Crystal, System, Method, Remark, Direction-averaged clamped-strain static permittivity, Minimum principal value of the static relative permittivity tensor at fixed strain, Intermediate principal value of the clamped static dielectric tensor, "Maximum principal static dielectric constant, strain-clamped"
Ce-doped tetragonal ZrO2 (P42/nmc) with 6.25% of the cation sites substituted, "stress-free, one quasi-random Zr30Ce2O64 cell", r2SCAN+rVV10, this method missed its lab check, 47.3, 19.5, 60.2, 62.1